{"compound": "amorphous SiO2 with 4.1 OH per nm²", "system": "etch step (*O)2Si(OH)2 + HF(g) + H2O(g) → (*O)SiF(OH)2 + *OH + H2O(g) (HF breaking the Si-O back bond, with H2O as the proton's relay), at a site where one Si atom starts bonded to O at 1.60, O at 1.63, O at 1.64, O at 1.64 Å, 1.45 nm² cell", "method": "ωB97M-V//r²SCAN+rVV10", "remark": "not checked against measurements; a better way to the gas may need less; one patch of a glass that a learned potential made; one site of one small amorphous model; the surface is metastable, as it has a lower form", "desorption energy of the product molecule [eV]": 0.61}